{"formula": "Li₂PbGeTe₃Se", "sg": "Cm, no. 8", "xc": "rVV10", "remark": "doubtful: it includes the strain energy of another functional's geometry", "formation enthalpy [eV/atom]": -0.51}
{"formula": "KP₃", "sg": "I4/mcm, no. 140", "xc": "r2SCAN+D3(BJ)-ATM", "static k value": 7.9}
{"formula": "Sc₂Mn₂Ni₃Ru", "sg": "Fmmm, no. 69", "xc": "DFT (r2SCAN)", "mean atomic volume [Å^3/atom]": 14.2}
{"formula": "Al₃P₂As", "sg": "P3m1, no. 156", "xc": "N12-SX", "theoretical smallest valence-to-conduction band gap at the same k-point [eV]": 3.420}
{"formula": "CsRbSn₂Br₆", "sg": "R32, no. 155", "xc": "r2SCAN+D3(BJ)-ATM", "effective mass of electrons [m_e]": 0.23}
{"formula": "Ba4As2HBr", "sg": "R-3m", "xc": "SevenNet-0 (machine-learned potential)", "remark": "doubtful: it relaxed to a cell whose proportions differ from the given one's by over 8%", "lowest zone-center optical phonon frequency (negative if imaginary) [cm^-1]": 33.37}
{"formula": "MgZn₂Te₃", "sg": "Cmc2₁, no. 36", "xc": "DFT-PBEsol", "formation enthalpy [eV/atom]": -0.53}
{"formula": "AlGaS₃", "sg": "Cc, no. 9", "xc": "DFT (r2SCAN)", "theoretical band gap [eV]": 2.82}
{"formula": "Sc₂Se₂Te", "sg": "Immm, no. 71", "xc": "PET-OMAD-S+D3(BJ) (machine-learned potential)", "compression modulus [GPa]": 49}
{"formula": "InAlGa₂TeSe₃", "sg": "Cm, no. 8", "case": "-0.8% biaxial strain in the (100) plane", "xc": "HSE06+D3(BJ)", "theoretical band gap [eV]": 1.34}
{"formula": "Mo₄Cr", "sg": "P1̄, no. 2", "xc": "DFT (r2SCAN)", "cell parameter a [angstrom]": 3.104, "lattice parameter b [angstrom]": 5.128, "c-axis length [angstrom]": 5.131, "ρ_calc [g/cm3]": 9.746, "mean nearest-neighbor separation [angstrom]": 2.658, "average distance from Cr to its 8 nearest neighbors [angstrom]": 2.660}
{"formula": "ScSbSe₃", "sg": "P2₁/m, no. 11", "case": "-2% uniaxial strain along [100]", "xc": "rVV10", "mean atomic volume [Å^3/atom]": 26.9}